DFT results

DFT-HSE06 predicts that InAlO3 (R3c, no. 161) (-2% biaxial strain in the (10-10) plane) has a calculated direct band gap of 4.167 eV. DFT-PBEsol gives CoSn8 (P-62m, no. 189) an incompressibility of 55 GPa.